First-principles data

YSc<sub>2</sub>N<sub>3</sub> (Cmcm) | PET-OMat-S (machine-learned potential) | shear modulus (Hill average): 65.63 GPa | Young's modulus (Hill average): 171.3 GPa
InGaO<sub>3</sub> (P6<sub>3</sub>/mmc) | PBEsol | shear modulus (Hill average): 76.39 GPa | Young's modulus (Hill average): 201.6 GPa | elastic constant C11: 279.4 GPa | elastic constant C12: 153.3 GPa | elastic constant C13: 133.4 GPa
Sr<sub>2</sub>TiIrO<sub>6</sub> (P4/mbm) | MACE-MPA-0 (machine-learned potential) | shear modulus (Hill average): 61.46 GPa | Young's modulus (Hill average): 163.7 GPa | highest zone-centre vibration of the computed cell: 768.1 cm⁻¹ | energy relative to the I4/m order: 6.274 meV/atom
ordered HgS<sub>0.5</sub>Se<sub>0.5</sub> (Cm) | PET-OMAD-S (machine-learned potential) | shear modulus (Hill average): 12.87 GPa | Young's modulus (Hill average): 35.70 GPa
Sc<sub>3</sub>InS<sub>3</sub>Se<sub>3</sub> (R3m) | PET-OMAD-S+D3(BJ) (machine-learned potential) | shear modulus (Hill average): 21.72 GPa | Young's modulus (Hill average): 56.64 GPa | elastic constant C11: 105.8 GPa | elastic constant C12: 40.82 GPa | elastic constant C13: 22.92 GPa | elastic constant C33: 65.93 GPa
MoCuAl<sub>10</sub> (R-3) | PET-OMat-S (machine-learned potential) | shear modulus (Hill average): 30.37 GPa | Young's modulus (Hill average): 82.95 GPa | elastic constant C11: 144.5 GPa | elastic constant C12: 78.76 GPa | elastic constant C13: 71.05 GPa | elastic constant C33: 202.3 GPa
Sr2MoReO6 (Fm-3m) | MACE-MPA-0 (machine-learned potential) | shear modulus (Hill average): 64.24 GPa | Young's modulus (Hill average): 170.0 GPa | elastic constant C11: 280.9 GPa | elastic constant C12: 99.43 GPa | elastic constant C44: 50.82 GPa | Poisson's ratio (Hill average): 0.323
wurtzite ZnSe | PBE | shear modulus (Hill average): 26.68 GPa | Young's modulus (Hill average): 69.23 GPa | elastic constant C11: 94.61 GPa | elastic constant C12: 42.37 GPa | elastic constant C13: 31.33 GPa; vs lab value: ZnSe (F-43m): shear modulus 29.1 GPa; ZnSe (cubic, F-43m): Young's modulus 67.2 GPa